Formula; Space group; System; Functional; Mean outward shift of the defect site's first shell of neighbours [Å]; Largest shift of a host atom [Å]
Ge7Si; P3m1, no. 156; neutral germanium-site vacancy (V_Ge) (site 3 of 7), 32 atoms per supercell; GGA-PBEsol; -0.335; 0.431
TaWAl6; P4/mmm, no. 123; neutral tantalum-site vacancy (V_Ta), 32 atoms per supercell; GGA-PBEsol; -0.043; 0.130
BiSbTe3; R3m, no. 160; neutral antimony-site vacancy (V_Sb), 35 atoms per supercell; PBE+D3(BJ); -0.030; 0.130
ZrTiCoSi2; I-4m2; neutral Co vacancy, 25-atom cell; GGA-PBEsol; -0.059; 0.213
H4CdZnO4; P2/m, no. 10; neutral oxygen-site vacancy (V_O) (1-fold site), 30 atoms per supercell; r2SCAN+D3(BJ); -0.932; 1.036
CdZn2O3; P63mc, no. 186; neutral zinc-site vacancy (V_Zn) (site 2 of 2), 36 atoms per supercell; GGA-PBEsol; 0.319; 0.397
Pb3Sn3S5Se; Cm, no. 8; neutral antisite sulfur on the lead sublattice (S_Pb) (next to 6 S), 36 atoms per supercell; GGA-PBEsol; 0.177; 0.620
Al4HfZrC5; R3m, no. 160; neutral aluminum-site vacancy (V_Al) (site 2 of 4), 33 atoms per supercell; GGA-PBE; 0.038; 0.138
Ba3TaTi2O9; P4/mmm, no. 123; neutral oxygen-site vacancy (V_O) (site 2 of 4), 30 atoms per supercell; GGA-PBE; 0.182; 0.182
SnSiGe2; Pmm2, no. 25; neutral silicon-site vacancy (V_Si), 32 atoms per supercell; GGA-PBEsol; -0.335; 0.475
CZTSe; I-42m, no. 121; neutral copper-site vacancy (V_Cu), 32 atoms per supercell; GGA-PBE; -0.084; 0.122
Ga3AlO6; R3; neutral O vacancy (site 1 of 2), 40-atom cell; GGA-PBE; -0.090; 0.350
MoSi3C4; P3m1, no. 156; neutral silicon-site vacancy (V_Si) (site 1 of 3), 32 atoms per supercell; GGA-PBE; 0.223; 0.269
milotaite (PdSbSe); -; neutral antisite palladium on the selenium sublattice (Pd_Se), 24 atoms per supercell; GGA-PBEsol; -0.047; 0.483
Sn2PtS4Se2; P-3m1, no. 164; neutral antisite platinum on the tin sublattice (Pt_Sn), 36 atoms per supercell; rev-vdW-DF2; -0.171; 0.174
zinc-blende GaAs; F-43m; neutral Ga-on-As antisite, 32-atom cell; GGA-PBEsol; -0.012; 0.013
PtNiSi; I-4m2, no. 119; neutral platinum-site vacancy (V_Pt), 24 atoms per supercell; GGA-PBE; -0.114; 0.115
Cd7S5Te2; R3m, no. 160; neutral sulfur-site vacancy (V_S) (site 2 of 5), 42 atoms per supercell; LDA; -0.382; 0.988
chalcopyrite zinc silicon phosphide; I-42d, no. 122; neutral antisite zinc on the phosphorus sublattice (Zn_P), 32 atoms per supercell; GGA-PBE; 0.130; 0.212
ScGa2AlO6; R3, no. 146; neutral gallium-site vacancy (V_Ga) (site 1 of 2), 40 atoms per supercell; GGA-PBE; 0.190; 0.405
Si3GeSn2; P3m1, no. 156; neutral antisite germanium on the silicon sublattice (Ge_Si) (next to 3 Si and 1 Sn), 24 atoms per supercell; r²SCAN; 0.042; 0.043
HfZr3O8; Pmm2, no. 25; neutral zirconium-site vacancy (V_Zr) (site 1 of 2), 24 atoms per supercell; GGA-PBE; 0.128; 0.184
Ga2CO; P3m1, no. 156; neutral gallium-site vacancy (V_Ga) (next to 3 C and 1 O), 36 atoms per supercell; GGA-PBEsol; 0.143; 0.174
GeSiO4; P21, no. 4; neutral oxygen-site vacancy (V_O) (site 2 of 4), 24 atoms per supercell; GGA-PBEsol; -0.275; 0.374